Calculated properties

## aqueous cleavage of the Ge-H bond of GeH(GeH3)2-H (a cluster model of germanium) by HF2⁻ with NH4⁺, direct reaction with 1 M pre-associated etchant without forming an adduct, 3 extra explicit solvent waters
ωB97M-V/SMD//B3LYP-D4 results
remark: this method missed its lab check; the change with temperature is unreliable; ωB97M-V's barriers for Ge and SiGe are far above those from measured etch rates
overall free-energy barrier ΔG‡ (80 °C, largest climb from the reactants or any earlier minimum): 140.7 kJ/mol
log10 of the Eyring rate constant per bond (s⁻¹) at 80 °C and 1 M preassociated etchant: -7.9

## Si(100)-(2×1), with one Cl on each dimer atom, then modified (Cl replaced by F: 3.4 per nm²), recoil ejection of F from the surface, kick along the outward normal to the F atom, which has 1 F-Si bond to the surface and lies 0.42 Å below the highest atom, 1.18 nm² cell at 0 K
r²SCAN molecular dynamics results
remark: not checked against measurements
outward kinetic energy of escaped fluorine (estimated, 6.889 eV recoil): 0.22 eV
outward kinetic energy of escaped fluorine (estimated, 8.351 eV recoil): 1.94 eV

## *CH3C(CH2)CH3 → *CH3C(CH2)CH2 + *H over Ru(10-11)
rev-vdW-DF2 results
remark: not checked against measurements
reaction energy with each species adsorbed separately: -0.63 eV

## monoclinic ZrO2 in P21/c, C on O's site next to C on O's site, charge +2, at a 3-fold site of O, C1 symmetry, local vibrational mode: the only one, mainly a stretch of C-C
HSE06 at r²SCAN's lattice results
remark: its lab check passed, but had no case like this; the structure may be metastable in r2SCAN
harmonic vibrational wavenumber: 1960 cm⁻¹

## germanium–hydrogen bond cleavage by HF in aqueous media for germanium modeled as a GeH(GeH3)2–H cluster, 1 further explicit water, etchant at 1 mol/L, direct path with no adduct
LC-ωPBE-D3(BJ)/SMD//B3LYP-D4 results
remark: this method missed its lab check; ωB97M-V's barriers for Ge and SiGe are far above those from measured etch rates
overall free-energy barrier ΔG‡ (25 °C, largest climb from the reactants or any earlier minimum): 167.2 kJ/mol
log10(k_Eyring/s⁻¹) per bond at 25 °C with 1 mol/L etchant: -16.5

## bare Rh(111), surface Rh atom (bonded to 9 Rh, and to O of the adsorbate; 0.1 Å above the adsorbate-free surface's top heavy atom; one of 2 alike) beside the adsorbed product of the step MoO2Cl2 → MoO2Cl* + Cl*, coverage 1.01 per nm²
r²SCAN on r²SCAN+rVV10 geometries results
remark: the product may have lower forms
Bader atomic charge q(Rh) in the electronic ground state: 0.11 e
Bader charge of Rh with the core hole (hole charge included): -0.02 e

## Ga-Zn-O in the amorphous phase (Ga:Zn at. ratio 5:1), Ga atom (bonded to 4 O at 1.81 to 1.89 Å), sample 2, generated by quenching, no defect introduced
r²SCAN with semicore states results
remark: such values missed their lab check; a learned potential made the glass
nuclear quadrupole coupling constant C_Q of ⁷¹Ga: 33.1 MHz

## bare Co(0001), HfCl4 adsorbed on a full inhibitor layer of acetylacetone (enol) (bound by Hacac → C5H7O2* + ½ H2; 2.7 per nm²), less one molecule per cell,, 1.47 nm² cell
r²SCAN+rVV10 results
remark: not checked against measurements
adsorption energy for molecular (undissociated) adsorption, negative if favourable: -2.44 eV

## Zr4Al3 in P6/mmm, V_Al
RPBE results
remark: the same calculation in r2SCAN missed its lab check on diffusion in compounds
migration barrier perpendicular to the c axis: 1.02 eV
sum of defect formation energy and basal-plane migration barrier, stoichiometric crystal at 300 °C: 2.93 eV

## CH3CCH* + O* → CH3CC* + OH* on Mo(321)
harmonic transition-state theory on RPBE//rev-vdW-DF2 results
log10 of the forward rate constant in s⁻¹ at 200 °C, per site at unit coverages: -2.4
log10 of the forward rate constant in s⁻¹ at 300 °C, per site at unit coverages: 0.3
log10 of the forward rate constant in s⁻¹ at 400 °C, per site at unit coverages: 2.3
lg(k_rev/s⁻¹) at 300 °C, site-normalised, unit coverages: 3.9

## an isolated pair of neutral H and O atoms, lowest electronic state found, head-on collision, by centre-of-mass energy
scalar-relativistic Hartree-Fock results
remark: not checked against measurements
closest-approach distance at 1 eV: 0.685 Å
closest-approach distance at 3 eV: 0.644 Å
closest-approach distance at 10 eV: 0.557 Å
closest-approach distance at 30 eV: 0.442 Å
closest-approach distance at 100 eV: 0.2972 Å
closest-approach distance at 300 eV: 0.1726 Å

## 180° DW on (10-10) in wurtzite-type Al0.500Mg0.250Zr0.250N, inversion boundary IDB* with zigzag structure, one sample of random alloy disorder on 216 sites
r²SCAN+rVV10 results
d_mean(Al) inside a domain: 1.918 Å
d_mean(Mg) inside a domain: 2.086 Å
d_mean(Zr) inside a domain: 2.093 Å
mean Al bond length at the domain wall: 1.917 Å
mean Mg bond length at the domain wall: 2.091 Å
mean Zr bond length at the domain wall: 2.102 Å

## single-silanol-terminated (101) surface of α-cristobalite SiO2 with a hydroxyl density of 4.9 nm⁻², etch step (*O)3Sn(OH) + HCl(g) → (*O)3SnCl + H2O(g) (HCl replacing OH; Sn in place of the reacting Si atom), 1.63 nm² supercell
rev-vdW-DF2//r²SCAN+rVV10 results
remark: r2SCAN+rVV10 missed its lab check on barriers; a higher saddle may lie on the way; the saddle covers only a later part of the step
activation energy relative to the start of the reaction path: 0.22 eV
ΔE_TS vs. isolated reactants: -0.86 eV
overall barrier height (greatest energy of any state above any preceding one, desorption steps included): 0.59 eV

## a free-standing (101) film of 6 cation layers cut from rutile (P42/mnm) TiO2, 2×1 cell, with 1 × (O replaced by 2 F) on each face per 50 Å² cell
LDA on r²SCAN+rVV10 geometries results
remark: not checked against measurements
E_surf (mean of both faces, relative to the crystal and free HF and H2O at 0 K): 0.68 J/m^2
surface reaction energy for HF on the bare film, per O swapped for 2 F with H2O eliminated (negative if downhill): -2.140 eV
magnitude of the vacuum-level offset between the two faces: 0.01 eV

## amorphous In-Ga-Zn oxide (In:Ga:Zn = 3:1:2), Zn atom (bonded to 4 O at 1.87 to 2.05 Å), defect-free, quenched sample 6
r2SCAN results
remark: such values missed their lab check; a learned potential made the glass
C_Q(⁶⁷Zn): -25.6 MHz
EFG asymmetry parameter η: 0.83

## SnCl4 on the bare p(2×2)-reconstructed Ge(100) surface with buckled dimers, coverage 0.78 per nm², reacted: split into SnCl3 (on Ge) and Cl (on Ge), 1 Sn-Cl bond opened
HSE06-D3//r²SCAN+rVV10 results
remark: the same calculation in r2SCAN+rVV10 missed its lab check; other products may be lower
E_ads for reactive adsorption from the gas phase (negative if exothermic): -3.21 eV

## a-InGaZnO4, O atom (bonded to 1 Ga and 3 Zn; 3.71 Å from the defect) at interstitial H (charge +1; as a hydroxyl; nearest metals Zn at 2.3 Å, Ga at 2.5 Å, Zn at 2.6 Å, Ga at 2.7 Å and Zn at 3.4 Å)
r2SCAN results
remark: such values missed their lab check; a learned potential made the glass
C_Q (e²qQ/h) of ¹⁷O: -2.45 MHz
EFG asymmetry parameter η: 0.62

## Ru2Al3 in I4/mmm, aluminum atoms randomly occupying ruthenium lattice sites, c = 3.0/100 per lattice site, or 8% relative to Ru sites only, static ions, directional average
r²SCAN + Kubo-Greenwood on PBEsol geometries results
remark: not checked against measurements; over 15% unsure, as the sampled cells differ
residual electrical resistivity: 101 μΩ·cm
residual resistivity per unit defect concentration: 34 μΩ cm per % of sites

## MoN in Pnma, Al_Mo
r2SCAN results
Bader charge on Al: 2.52 e
Al site moment, m(Al): 0.0 Bohr magnetons
relaxation volume ΔV_rel: -2.6 Å^3
d_min(Al-N): 2.03 Å

## a-Ga2O3, Ga atom (bonded to 5 O; 3.81 Å from the defect) at an O vacancy holding two H (charge +2; as one H on metal and a hydroxyl; the missing O was bonded to 3 Ga; nearest metals Ga at 1.8 Å, Ga at 1.9 Å, Ga at 2.4 Å, Ga at 3.1 Å and Ga at 3.5 Å)
r2SCAN results
remark: not checked against measurements; a learned potential made the glass; without the cell's charged background, about 0.2 eV higher per unit of positive charge; with the core hole its sign may differ
Ga 1s BE shift (initial state only) vs. mean Ga BE of the defect-free film: -0.33 eV
Ga 1s BE shift (initial state only, same atom, defective minus pristine): -0.13 eV

## In-Zn-O in the amorphous phase (In:Zn at. ratio 1:3), O atom (bonded to 1 In and 3 Zn at 1.99 to 2.17 Å), sample 3, generated by quenching, no defect introduced
r2SCAN results
remark: such values missed their lab check; a learned potential made the glass
C_Q (e²qQ/h) of ¹⁷O: -2.52 MHz
EFG asymmetry parameter η: 0.19

## SiCl4/MoSi2(10-11) (hexagonal phase, Si termination)
detailed balance with unit sticking on optB88-vdW//rev-vdW-DF2 results
remark: the same calculation in rev-vdW-DF2 missed its lab check on binding energies
log10 k_des(200 °C) in s⁻¹: 10.6
log10 k_des(300 °C) in s⁻¹: 11.4
log10 k_des(400 °C) in s⁻¹: 11.9

## conversion of adsorbed Cp to adsorbed CHCHCHCHCH on Ni(111)
harmonic transition-state theory on optB88-vdW//rev-vdW-DF2 results
remark: the same calculation in rev-vdW-DF2 missed its lab check on barriers
200 °C forward rate constant, log10(k/s⁻¹): 2.9
300 °C forward rate constant, log10(k/s⁻¹): 4.6
400 °C forward rate constant, log10(k/s⁻¹): 5.8
log10 of the reverse rate constant in s⁻¹ at 300 °C: 9.5

## gaseous BBr2, name: boron dibromide
ωB97X-D3(BJ) results
distance between the central B atom and a coordinating Br atom: 1.878 Å
Br-B-Br bond angle: 126 degrees